DFT results

compound	space group	case	method	remark	net magnetic moment μ [Bohr magnetons per atom]	experiment
VTi2Se6	No. 148	on the lattice of SnTi2Se6	r2SCAN+D3(BJ)	-	0.14	-
Mn2FePb	No. 123	-	vdW-DF-cx	-	1.99	-
Ni9In2Sb	No. 164	-	AM05	-	0.02	-
Ni2AuSi	No. 123	on the lattice of Ni2AuGa	DFT-r2SCAN	doubtful	0.08	-
CuNiO2	No. 47	-	DFT-r2SCAN	-	0.23	-
MnAl2	No. 191	-	DFT (LDA)	not the ground state	0.00	-
Cs2MnI5Br	No. 107	-	DFT (LDA)	-	0.35	-
L12 MnPt3	-	+1.6% biaxial strain in the (110) plane, other dimensions held	r2SCAN+rVV10	-	1.17	unstrained MnPt3 (Cu3Au type, Pm-3m): saturation moment per atom = 1.01 μB (0 K, ordered state)
Mn3FeNi2	No. 123	-3% biaxial strain in the (110) plane	DFT-r2SCAN	-	2.51	-
LiCo2GaO4	I-42m	-	SCAN+rVV10	-	0.00	-
TaNi2Cu	No. 119	on the lattice of ZrNi2Cu	DFT-HSE06	-	0.16	-
Co2CrSe4	No. 111	on the lattice of Co2CrS4	rVV10	-	0.26	-
Ca2CoO3	No. 164	on the lattice of Ca2MnO3	DFT-r2SCAN	-	0.50	-
MnCo2FeN	P4/mmm	-	DFT-HSE06	-	1.99	-
VCu3	I4/mmm	on the lattice of VNi3	DFT-r2SCAN	-	0.49	-
Ba3CaFe2O9	P-3m1	-	PBEsol+SOC	-	0.00	-